Simulation summary

TaVO5 [#62], bromine-for-oxygen substitution (Br(O)) (site 1 of 4), site fraction 1/20
functional: MS0
net μ_spin per cell: 1 μ_B
maximum local spin moment: 0.830 μ_B

SrMg2CrN4 [#31], (010) surface plane, 11.2 Å slab
functional: HISS
calculated smallest valence-to-conduction band gap at the same k-point: 3.175 eV

W2Co3Pt4 [#12], (100) surface plane, 12.1 Å slab
functional: DFT-HSE06
remark: doubtful: it includes the strain energy of another functional's geometry
γ_surf: 2.83 J/m²

La4In3 [#148], (11-20) surface plane, 14.6 Å slab
functional: SevenNet-l3i5 (machine-learned potential)
γ_surf: 0.40 J/m²

VNiP [#189], iron-for-nickel substitution (Fe(Ni)), site fraction 1/9
functional: DFT (LDA)
remark: doubtful: the average over energy may be far from the value at the Fermi level itself, and can even change the other way
electronic density of states near the Fermi level (within about 0.4 eV): 0.952 states/eV per atom

AgCu4 [#129]
functional: HSE12s
electronic density of states near the Fermi level (within about 0.2 eV): 0.223 states/eV per atom

ScRhZn4 [#216], titanium-for-scandium substitution (Ti(Sc)), site fraction 1/4
functional: PBEsol+DMFT
largest screened d-shell local moment in the paramagnetic phase: 0.969 μ_B
max. d-shell μ_inst: 1.866 μ_B

Nb5V3Pd [#44]
functional: WC
electronic density of states near the Fermi level (within about 0.4 eV): 1.056 states/eV per atom

CaZnSi [P63/mmc], neutral Si vacancy, 54-atom cell
functional: r2SCAN+D3(BJ)
electronic density of states near the Fermi level (within about 0.4 eV): 0.295 states/eV per atom

La8Zn [#139], (110) surface plane, 7.5 Å slab
functional: DFT-HSE06
calculated E_gap: 0.00 eV

Ba2SrMg [#123]
functional: DFT-PBEsol
electronic density of states near the Fermi level (within about 0.4 eV): 1.301 states/eV per atom

MgPd14Sb [#123], platinum-for-palladium substitution (Pt(Pd)) (site 1 of 5), site fraction 1/28
functional: vdW-DF-cx
electronic density of states near the Fermi level (within about 0.4 eV): 1.195 states/eV per atom